RbMg4Sb3 (P4/mmm, No. 123) by PBEsol => elastic stiffness coefficient c13 10.09 GPa, elastic stiffness coefficient c33 33.26 GPa, elastic stiffness coefficient c44 5.77 GPa, VRH Poisson's ratio 0.280, longitudinal acoustic velocity (polycrystalline average) 3.235 km/s, transverse elastic wave velocity in the polycrystal 1.788 km/s
Li2HfCl6 (R-3, No. 148) by LDA => elastic stiffness coefficient c13 7.88 GPa, elastic stiffness coefficient c33 29.85 GPa, elastic stiffness coefficient c44 6.91 GPa, VRH Poisson's ratio 0.257
La4Y2O9 (P-3m1, No. 164) by PBEsol => elastic stiffness coefficient c13 90.95 GPa, elastic stiffness coefficient c33 146.4 GPa, elastic stiffness coefficient c44 69.57 GPa, VRH Poisson's ratio 0.361, longitudinal acoustic velocity (polycrystalline average) 5.351 km/s, transverse elastic wave velocity in the polycrystal 2.498 km/s
RuNiGe2 (P4/mmm, No. 123) by PBEsol => elastic stiffness coefficient c13 157.0 GPa, elastic stiffness coefficient c33 265.3 GPa, elastic stiffness coefficient c44 39.34 GPa, directionally averaged bare plasma frequency 5.335 eV, ħω_p,ab 5.693 eV, bare c-axis plasma frequency ω_p,c 4.538 eV
NbVW (I4mm) by PBEsol => elastic stiffness coefficient c13 166.0 GPa, elastic stiffness coefficient c33 334.1 GPa, elastic stiffness coefficient c44 25.21 GPa, VRH Poisson's ratio 0.415, longitudinal acoustic velocity (polycrystalline average) 4.851 km/s, transverse elastic wave velocity in the polycrystal 1.852 km/s
RuIrGeSi (P4mm, No. 99) by PBEsol => elastic stiffness coefficient c13 193.6 GPa, elastic stiffness coefficient c33 320.9 GPa, elastic stiffness coefficient c44 36.02 GPa, directionally averaged bare plasma frequency 5.879 eV, ħω_p,ab 6.127 eV, bare c-axis plasma frequency ω_p,c 5.349 eV
Al2SiTe (I-42d, No. 122) by PBEsol => elastic stiffness coefficient c13 42.86 GPa, elastic stiffness coefficient c33 86.53 GPa, elastic stiffness coefficient c44 36.65 GPa, VRH Poisson's ratio 0.281, longitudinal acoustic velocity (polycrystalline average) 5.359 km/s, transverse elastic wave velocity in the polycrystal 2.959 km/s
Cs2AgI (R3m, No. 160) by PBEsol => elastic stiffness coefficient c13 6.01 GPa, elastic stiffness coefficient c33 15.10 GPa, elastic stiffness coefficient c44 5.65 GPa, VRH Poisson's ratio 0.322, longitudinal acoustic velocity (polycrystalline average) 1.763 km/s, transverse elastic wave velocity in the polycrystal 0.904 km/s
ZrTiAg (I4mm, No. 107) by rev-vdW-DF2 => elastic stiffness coefficient c13 100.3 GPa, elastic stiffness coefficient c33 143.8 GPa, elastic stiffness coefficient c44 70.37 GPa, VRH Poisson's ratio 0.322, longitudinal acoustic velocity (polycrystalline average) 4.889 km/s, transverse elastic wave velocity in the polycrystal 2.505 km/s
BeZn2CdSe4 (P-42m, No. 111) by PBEsol => elastic stiffness coefficient c13 51.83 GPa, elastic stiffness coefficient c33 85.75 GPa, elastic stiffness coefficient c44 36.58 GPa, VRH Poisson's ratio 0.312, longitudinal acoustic velocity (polycrystalline average) 4.358 km/s, transverse elastic wave velocity in the polycrystal 2.276 km/s
MgSiO3 (R3c, No. 161) by N12 => elastic stiffness coefficient c13 116.3 GPa, elastic stiffness coefficient c33 405.8 GPa, elastic stiffness coefficient c44 144.0 GPa, VRH Poisson's ratio 0.235, longitudinal acoustic velocity (polycrystalline average) 10.48 km/s, transverse elastic wave velocity in the polycrystal 6.164 km/s [experiment: MgSiO3 (enstatite, Pbca): Poisson's ratio = 0.22; MgSiO3 (perovskite, Pnma): longitudinal speed of sound = 10.88 km/s (298 K), transverse speed of sound = 6.69 km/s (298 K)]
MgCdZn2S4 (I-42m, No. 121) by PBEsol => elastic stiffness coefficient c13 58.64 GPa, elastic stiffness coefficient c33 92.33 GPa, elastic stiffness coefficient c44 33.13 GPa, VRH Poisson's ratio 0.341, longitudinal acoustic velocity (polycrystalline average) 5.103 km/s, transverse elastic wave velocity in the polycrystal 2.507 km/s
MgHg2ZnS4 (I-42m, No. 121) by PBEsol => elastic stiffness coefficient c13 55.89 GPa, elastic stiffness coefficient c33 75.02 GPa, elastic stiffness coefficient c44 28.46 GPa, VRH Poisson's ratio 0.361, longitudinal acoustic velocity (polycrystalline average) 3.996 km/s, transverse elastic wave velocity in the polycrystal 1.861 km/s
Ag2AsGaO4 (P-3m1, No. 164) by HSE06 => elastic stiffness coefficient c13 89.61 GPa, elastic stiffness coefficient c33 370.8 GPa, elastic stiffness coefficient c44 12.75 GPa, VRH Poisson's ratio 0.376
KAlS2 (R-3m, No. 166) by LDA => elastic stiffness coefficient c13 33.18 GPa, elastic stiffness coefficient c33 122.9 GPa, elastic stiffness coefficient c44 37.13 GPa, VRH Poisson's ratio 0.251, longitudinal acoustic velocity (polycrystalline average) 6.480 km/s, transverse elastic wave velocity in the polycrystal 3.735 km/s
TiSnS4 (I-4) by PBEsol => elastic stiffness coefficient c13 15.71 GPa, elastic stiffness coefficient c33 36.52 GPa, elastic stiffness coefficient c44 14.03 GPa, VRH Poisson's ratio 0.229, longitudinal acoustic velocity (polycrystalline average) 2.940 km/s, transverse elastic wave velocity in the polycrystal 1.742 km/s
Cs2TeN2 (R-3m, No. 166) by BEEF-vdW => elastic stiffness coefficient c13 5.21 GPa, elastic stiffness coefficient c33 25.83 GPa, elastic stiffness coefficient c44 5.87 GPa, VRH Poisson's ratio 0.261, longitudinal acoustic velocity (polycrystalline average) 2.280 km/s, transverse elastic wave velocity in the polycrystal 1.296 km/s
Ca3BeN2O (P4/mmm) by PBEsol => elastic stiffness coefficient c13 48.38 GPa, elastic stiffness coefficient c33 224.4 GPa, elastic stiffness coefficient c44 26.94 GPa, VRH Poisson's ratio 0.284, longitudinal acoustic velocity (polycrystalline average) 7.493 km/s, transverse elastic wave velocity in the polycrystal 4.117 km/s
Mg2ZnCdSe4 (I-4, No. 82) by vdW-DF-C09 => elastic stiffness coefficient c13 43.35 GPa, elastic stiffness coefficient c33 62.06 GPa, elastic stiffness coefficient c44 21.91 GPa, VRH Poisson's ratio 0.359, longitudinal acoustic velocity (polycrystalline average) 4.034 km/s, transverse elastic wave velocity in the polycrystal 1.892 km/s
La2MnO2 (I4/mmm, No. 139) by r2SCAN (remark: not the ground state; doubtful: it relaxed to a cell whose proportions differ from the given one's by over 8%) => elastic stiffness coefficient c13 28.19 GPa, elastic stiffness coefficient c33 49.05 GPa, elastic stiffness coefficient c44 19.58 GPa, largest single-site spin moment (m_max) 5.360 Bohr magnetons, VRH Poisson's ratio 0.253, longitudinal acoustic velocity (polycrystalline average) 4.001 km/s
Sc2Fe3Ir (R-3m, No. 166) by PBEsol => elastic stiffness coefficient c13 106.6 GPa, elastic stiffness coefficient c33 294.8 GPa, elastic stiffness coefficient c44 68.70 GPa, largest single-site spin moment (m_max) 1.796 Bohr magnetons, VRH Poisson's ratio 0.300, longitudinal acoustic velocity (polycrystalline average) 5.281 km/s
AgIn2AsS2 (I-4m2) by SOGGA11 => elastic stiffness coefficient c13 30.79 GPa, elastic stiffness coefficient c33 54.35 GPa, elastic stiffness coefficient c44 23.03 GPa, VRH Poisson's ratio 0.304, longitudinal acoustic velocity (polycrystalline average) 3.658 km/s, transverse elastic wave velocity in the polycrystal 1.940 km/s
InSbSSe2 (P3m1) by rVV10 => elastic stiffness coefficient c13 20.14 GPa, elastic stiffness coefficient c33 48.08 GPa, elastic stiffness coefficient c44 8.70 GPa, VRH Poisson's ratio 0.361
NiCu2Al (P4/mmm) by PBEsol => elastic stiffness coefficient c13 139.4 GPa, elastic stiffness coefficient c33 225.6 GPa, elastic stiffness coefficient c44 100.1 GPa, directionally averaged bare plasma frequency 6.436 eV, ħω_p,ab 6.861 eV, bare c-axis plasma frequency ω_p,c 5.490 eV